Simulation summary

r²SCAN+SOC predicts that antimony on the lead site (next to 1 S and 5 Te) in Pb<sub>6</sub>STe<sub>5</sub> (space group P-1) (1 in every 12 substituted) (remark: doubtful: it includes the strain energy of another functional's geometry) has a substitution energy of 0.89 eV.